Computed values

## W at the coincidence interface of Cu(111) with Ti-terminated TiN(111), substituting on the most compressed Cu site, one solute atom per 0.66 nm², matched at 4:3 surface cells, rotated by 30°, TiN strained by -2.4% and -2.4%
r2SCAN meta-GGA results
remark: not checked against measurements; an idealized interface, with no sites tried inside the TiN
E_seg vs. substitutional solute in bulk Cu (E_seg < 0: segregation favored): -0.23 eV

## SiN:H (Si-rich, amorphous, H content 13 at.%, model Si52N56H16), reaction Si-N + HCl → Si-Cl + H-N of one molecule with one Si-N bond, at one 1.76 Å bond picked for a low product, with the attacked Si bonded to 1 H, 2 N and 1 Si, and the leaving N to 3 Si at angles of 119° and 125° to the bond
transition-state theory on r2SCAN+rVV10 results
remark: not checked against measurements; the glass is a bond-switching model; the highest of 2 saddles; leaves out any barrier to the bond's final parting; a higher saddle may lie on the way; no tunnelling or back reaction
log₁₀(k_0/s⁻¹) at 25 °C, with the zero-point term absorbed into the prefactor k_0: 10.3
log10(k/s⁻¹) at 400 °C, with the molecule already next to the bond: 3.9
reaction rate per bond at 400 °C in equilibrium with a gas reservoir at 1 bar (log10 of the value in s⁻¹): -0.6
log₁₀(k_0/s⁻¹) at 400 °C, with the zero-point term absorbed into the prefactor k_0: 11.0
log10(k/s⁻¹) at 900 °C, with the molecule already next to the bond: 7.1
reaction rate per bond at 900 °C in equilibrium with a gas reservoir at 1 bar (log10 of the value in s⁻¹): 1.8

## HfO2 on GaN(0001), N atom (bonded to 3 Ga at 1.94 to 1.95 Å; 0.0 Å from the defect's centre; 1.2 Å into the GaN from the interface at the N face (000-1) of GaN) at an N dangling bond (backed by three Ga) (charge 0; spin moment 1 μB; 1.2 Å into the GaN from the interface at the N face (000-1) of GaN) in a stack
HSE06 hybrid DFT results
remark: one small model of the interface
ground-state N partial charge from intrinsic atomic orbitals: -0.60 e

## two-layer SnSSe on SnSe2 heterostructure in the AbC BaC stacking, with Se-Sn-S sequence from the bottom in the top layer, stacking order: bottom → top, anions: uppercase, in-plane lattices: strained to match
optB86b-vdW results
remark: not checked against measurements; sensitive to the choice of valence shells
E − E(AbC AcB): 7.09 meV per unit cell
distance from the top atomic plane of the lower layer to the bottom atomic plane of the upper layer: 2.970 Å

## monoclinic HfO2, pair made of Al replacing Hf and an interstitial Cu atom, q = 0
r2SCAN meta-GGA results
net Bader charge of one hafnium atom located 3.8 Å from the centre of the defect: 2.63 e
net Bader charge of one oxygen atom located 3.8 Å from the centre of the defect: -1.36 e
net Bader charge of one oxygen atom located 5.9 Å from the centre of the defect: -1.30 e

## a free-standing (-111) film of 6 cation layers cut from monoclinic (P21/c) ZrO2, bare, doped with 1 La for Zr and 1 F for O per 44 Å² cell, dopants in the outermost cation layer
r2SCAN+rVV10 results
remark: not checked against measurements
shortest La–F distance: 3.62 Å
mean change in the vectors of bonds distant from the dopant sites: 0.01 Å

## clean (001)-oriented C54 TiSi2 surface, N atom (bonded to 2 C and Hf) of intact adsorbed HfCp(NMe2)3, θ = 0.64 nm⁻²
RPBE ΔSCF on r2SCAN+rVV10 geometries results
remark: not checked against measurements; the thin slab distorts; the surface is metastable, as it has a lower form; partly dissociated, with a bond stretched by over 18%; at best metastable, as a reacted form is lower; the hole is probably overscreened in this small cell; a charge-transfer final state, so the main line may lie higher
core-level N 1s binding-energy shift (relative to N bonded to 2 C and Hf in gaseous HfCp(NMe2)3, a mean over 3 such atoms, after adding the adsorbate-free surface's work function): -1.05 eV

## gas-phase ligand-exchange reaction Al(CH3)2Cl + SiH(CH3)3 → AlH(CH3)Cl + Si(CH3)4
ωB97M-V//ωB97X-D3(BJ) results
Eckart tunnelling correction κ for the highest-energy TS at 100 °C: 1
Eckart tunnelling correction κ for the highest-energy TS at 200 °C: 1
Eckart tunnelling correction κ for the highest-energy TS at 300 °C: 1
Eckart tunnelling correction κ for the highest-energy TS at 400 °C: 1